First-principles data

formula & space group & theory & r2SCAN E$_{g}$ w/ SOC [eV] \\
\hline
Cs$_{2}$NaAlBr$_{6}$ & P$\bar{3}$m1, #164 & r2SCAN + spin-orbit coupling & 3.84 \\
CsNaTeCl6 & P312 & r2SCAN + spin-orbit coupling & 3.04 \\
C$_{11}$H$_{15}$N$_{3}$O$_{5}$ & P$\bar{1}$, #2 & r2SCAN + spin-orbit coupling & 3.33 \\
KSrCdBr$_{5}$ & C2/c, #15 & r2SCAN + spin-orbit coupling & 3.82 \\